1. Sr$_{2}$Rh$_{3}$Ga$_{9}$ (C2/c, #15): DFT (r2SCAN) D$_{calc}$ 7.49 g/cm^3, decomposition energy ΔE$_{d}$ (compound minus competing phases) 13 meV atom⁻¹, cohesive energy 3.85 eV atom⁻¹, D(E$_{F}$) 0.35 per eV per atom
2. Pt$_{5}$AgSi (P4/mmm, #123): DFT-PBEsol shear modulus G 67 GPa, modulus of elasticity in tension 184 GPa
3. ordered Ca$_{4}$Hf$_{0.125}$Ti$_{0.875}$N$_{4}$ (P1, #1): r2SCANh net spin moment 0.00 μ_B/atom
4. Cu$_{16}$FeGa$_{15}$Se$_{24}$S$_{8}$ (P1, #1): DFT (r2SCAN) maximum on-site magnetic moment 3.48 μ_B, μ$_{0M}$ 0.00 T, ferromagnetic stabilization energy relative to the lowest competing magnetic order -3 meV per magnetic atom